formula & space group & method & result \\
\hline
InScGaAl2N5 & Cm, No. 8 & HSE06 hybrid DFT & mean atomic volume 12 Å³/atom \\
K4SeSO6 & P3m1, No. 156 & r2SCAN meta-GGA & Γ-point frequency of the computational cell's topmost phonon branch 963.4 cm^-1 \\